Calculated properties

* F2LiRb [C2/c, no. 15]: an optimally tuned hybrid (PBE-based) tuned fraction of short-range exact exchange 47.0 %, quadratic spread of the Wannier function used to tune the functional 0.74 Å²
* Cu4Li9Nd3 [P4/mmm, no. 123]: DFT (r2SCAN) (remark: 4f moments left out) net spin moment 0.00 μB per atom